* theta-alumina, Mg atom occupying an Al lattice site (Mg_Al), defect charge 0, S = 1/2, Al position (6 × O, d_avg = 1.93 Å), ~C1 point symmetry: HSE06 (remark: HSE06, which gave the structure, may spread the hole too far) summed spin population Σρ(Al) -0.01 electrons, summed spin population Σρ(Mg) 0.00 electrons, summed spin population Σρ(O) 1.02 electrons
* wurtzite AlN [P63mc], Ca on Al's site next to Mg on Al's site, charge +1, spin 3/2, about Cs symmetry: DD-PBE0 on HSE06 geometries (remark: a state with opposed spins is lower; the ground state is unsure) summed spin population Σρ(Al) 0.00 electrons, summed spin population Σρ(Ca) 0.14 electrons, summed spin population Σρ(Mg) 0.01 electrons, summed spin population Σρ(N) 2.86 electrons